Simulation summary

When Ca2 Y1 Zn3 [P4/mmm] is calculated with r2SCAN meta-GGA, the electrons per atom (filled shells, Y 4d) is 2.7, the band centre from the Fermi level (filled shells, Y 4d) is -1.68 eV, the electrons per atom (filled shells, Zn 3d) is 10 and the band centre from the Fermi level (filled shells, Zn 3d) is -7.18 eV. When Mg2 S1 Sn1 [R-3m] is calculated with r2SCAN meta-GGA, the formation energy is -0.9 eV per atom. When Cl6 Cs1 Hg1 Tl1 [P312] is calculated with r2SCAN+rVV10, the formation energy is -1.2 eV per atom. We ran r2SCAN+rVV10 on Cl6 Sr1 Tc1 [R-3] and found that its nearest neighbours (Tc–Cl) is 2.36 Å and its nearest neighbours (Sr–Cl) is 2.92 Å. When C7H12ClNO6 [P-1] is calculated with r2SCAN+rVV10 shifted to the HSE06 gap, the refractive index at long wavelengths is 1.74, the electronic permittivity is 3.01, the refractive index at 589 nm is 1.78, the birefringence at long wavelengths is 0.373, the birefringence at 589 nm is 0.438 and the Abbe number is 20. When P9 Sr5 [Fdd2] is calculated with r2SCAN meta-GGA, the density is 3.46 g/cm³. When Ir4 La3 Mg4 [Immm] is calculated with r2SCAN meta-GGA, the plasma frequency is 3.42 eV, the rms Fermi velocity is 5.00 ×10⁵ m/s, the resistivity times mean free path is 22.9 ×10⁻¹⁶ Ω m², the lowest plasma frequency is 2.96 eV, the highest plasma frequency is 3.72 eV and the resistivity times mean free path along best axis is 18.9 ×10⁻¹⁶ Ω m². When Ni1 Pd1 Si1 [P-62m] is calculated with r2SCAN meta-GGA, the width of hyperbolic range is 0.00 eV and the mean interband ε2 from 800 to 2500 nm is 29. We ran r2SCAN meta-GGA on B1 K1 O3 Sr1 [P63/mmc] and found that its nearest neighbours (B–O) is 1.39 Å, its nearest neighbours (Sr–O) is 2.50 Å and its nearest neighbours (K–O) is 2.82 Å. When matlockite-type barium hydride bromide is calculated with r2SCAN+rVV10, the gap slope with pressure is -92.4 meV/GPa, the theoretical gap slope with log volume is 3.15 eV, the theoretical least direct gap slope with log volume is 3.15 eV and the hydrostatic bulk modulus is 34.1 GPa. We ran r2SCAN meta-GGA on Cu2O(SeO3) [P213] and found that its nearest neighbours (Se–O) is 1.71 Å and its nearest neighbours (Cu–O) is 1.90 Å. When Ag1 Pd4 Zn5 [P4/mmm] is calculated with r2SCAN meta-GGA, the plasma frequency is 6.98 eV, the rms Fermi velocity is 10.4 ×10⁵ m/s, the resistivity times mean free path is 11.3 ×10⁻¹⁶ Ω m², the lowest plasma frequency is 6.24 eV, the highest plasma frequency is 8.27 eV and the resistivity times mean free path along best axis is 9.19 ×10⁻¹⁶ Ω m². We ran r2SCAN+U on Li3 Mn1 O12 Sb4 [P1] and found that its field gradient Vzz (Mn) is 5.45 ×10²¹ V/m², its field gradient's asymmetry (Mn) is 0.13, its quadrupole coupling size (Mn) is 43.5 MHz and its highest NQR line (Mn) is 13.0 MHz. We ran HSE06 hybrid DFT on Cu1 O4 Sn1 Zn1 [Imma] and found that its theoretical band gap is 3.0 eV. When C2 Na2 Pd1 [P-3m1] is calculated with r2SCAN shifted to the HSE06 gap, the theoretical onset above band gap is 0.42 eV, the onset of direct absorption at 10 per μm is 2.11 eV and the efficiency of an ideal solar cell 0.5 μm thick by direct absorption is 18.1 %. When Ga2ZrBr6 [P21/c] is calculated with r2SCAN+rVV10, the nearest neighbours (Zr–Br) is 2.62 Å and the nearest neighbours (Ga–Br) is 3.01 Å.